Q: What does SCAN give for FrNa2AsS4 [I-42m, no. 121]?
A: The formation energy is -0.96 eV/atom.

Q: What does r2SCAN give for ordered Ga0.5Sc0.5N [C2/m, no. 12]?
A: The formation energy is -1.12 eV/atom.